{"formula": "BiO2", "sg": "C2/c", "case": "+1% uniaxial strain along [001]", "xc": "DFT-PBEsol", "low-frequency dielectric constant": 30.0}
{"formula": "GeGa2O4", "sg": "Ama2", "case": "+2% biaxial strain parallel to (010)", "xc": "DFT-PBEsol", "low-frequency dielectric constant": 10.5}
{"formula": "MgCa2F6", "sg": "P-31m", "case": "+3% strain along the [0001] axis, no transverse cell relaxation", "xc": "DFT-PBEsol", "low-frequency dielectric constant": 7.1}
{"formula": "Zn3HgS2Se2", "sg": "C2", "xc": "DFT-PBEsol", "remark": "doubtful", "low-frequency dielectric constant": 12.2}
{"formula": "Ga2AlN3", "sg": "I-4m2", "case": "-0.75% biaxial strain in the (110) plane", "xc": "DFT-PBEsol", "low-frequency dielectric constant": 9.6}
{"formula": "10H-SiC", "sg": "P3m1", "case": "under 4 GPa pressure", "xc": "DFT-PBEsol", "low-frequency dielectric constant": 10.5, "lab value": "SiC (4H, P63mc): static permittivity = 10 (298 K, undoped)"}
{"formula": "ZnTiO3", "sg": "Cmc21", "xc": "DFT-PBEsol", "low-frequency dielectric constant": 119.7, "lab value": "ZnTiO3 (ilmenite, R-3): static permittivity = 21 (ceramic, microwave, about 10 GHz)"}
{"formula": "BiGaF6", "sg": "R-3", "xc": "DFT-r2SCAN", "low-frequency dielectric constant": 9.8}
{"formula": "chalcopyrite MgSiAs2", "sg": "I-42d", "case": "under 2 GPa pressure", "xc": "DFT-r2SCAN", "low-frequency dielectric constant": 10.6}
{"formula": "BaSrPBr", "sg": "R3m", "xc": "DFT-PBEsol", "low-frequency dielectric constant": 12.4}
{"formula": "Rb2Na2ZrS3Se", "sg": "P1", "xc": "DFT-PBEsol", "low-frequency dielectric constant": 6.2}
{"formula": "orthorhombic BeSiN2", "case": "under 5 GPa pressure", "xc": "DFT-r2SCAN", "low-frequency dielectric constant": 8.3}